Compound & Symmetry & System & Functional & Remark & Result \\
\hline
Na3AlF6 & P21/c & Ga substituting for Al, 1 in 4 & r2SCAN meta-GGA & - & lattice constant a 5.370 Å; lattice constant b 5.610 Å; lattice constant c 9.391 Å; mean distance from the doped site to its 6 nearest neighbours 1.892 Å; change in volume per atom 1.165 % \\
CrCuAl$_2$ & P4/mmm, tetragonal & Ti$_{Cr}$, 1 in 8 & r2SCAN meta-GGA & - & lattice constant a 3.919 Å; lattice constant c 3.563 Å; mean distance from the doped site to its 12 nearest neighbours 2.719 Å; change in volume per atom 2.025 % \\
Ca$_2$CdI$_6$ & C2/m, monoclinic & - & r²SCAN+D3(BJ)-ATM & doubtful & mean electron mass 0.42 m_e \\
Mn$_4$FePtNi$_4$ & P4/m, tetragonal & (110) facet, 18.8 Å film & r2SCAN meta-GGA & - & work function 3.90 eV \\
RuCu8Al3 & P3m1 & neutral Al vacancy (next to 5 Cu and 3 Ru), 48-atom cell & GGA-PBEsol & - & density of states within about 0.4 eV of the Fermi level 0.404 states/eV per atom \\
Pt$_5$PdGe$_2$Si & Cm, monoclinic & neutral V$_{Pt}$ (site 1 of 3), 27-atom cell, from the pure elements & r2SCAN meta-GGA & - & defect formation energy 0.29 eV \\
MnFeSi$_2$ & P2$_1$, monoclinic & (100) facet, 8.9 Å film & r2SCAN meta-GGA & - & net moment 0.97 μB/atom \\
YClBr$_2$ & C2/m, monoclinic & nanosheet, 2 layers & DFT-LDA & - & electron affinity 3.96 eV \\
AsP3 & R3 & neutral As interstitial, 36-atom cell, P-rich & DFT-LDA & doubtful: it includes the strain energy of another functional's geometry & defect formation energy 1.26 eV \\
ScIn$_3$Al$_4$N$_8$ & P3m1, trigonal & Cd$_{Al}$ (site 2 of 4), 8.33% Cd & r2SCAN meta-GGA & doubtful & net spin moment of the cell 0.497 μB; largest spin moment on one atom 0.070 μB \\
Mg2PtAg3O6 & C2/m & (100) surface, 7.6 Å film & HSE06 hybrid DFT & doubtful: it includes the strain energy of another functional's geometry & surface energy 0.88 J/m2 \\
MoRh$_8$ & I4/mmm, tetragonal & - & GGA-PBEsol & - & energy of formation -0.13 eV/atom \\
InSnAu4Sb2Bi4 & Pm & - & HSE06 hybrid DFT & - & energy of mixing from InAu2SbBi2 and SnAu2SbBi2 in the R3m structure 2.139 meV/atom \\
CrSeBr & Pmmn & sheet, 1 layer & PBEsol+DMFT & - & computed band gap 0.72 eV \\
ZnMoN$_2$ & P6$_3$mc, hexagonal & (11$\bar{2}$0) facet, 7.2 Å film & optB88-vdW & doubtful: the gap is so narrow that the bands may be crossed or inverted & computed smallest direct gap 0.133 eV \\
O3-type NaTiS$_2$ & - & neutral H$_{i}$, 28-atom cell & AM05 & - & density of states within about 0.4 eV of the Fermi level 0.532 states/eV per atom \\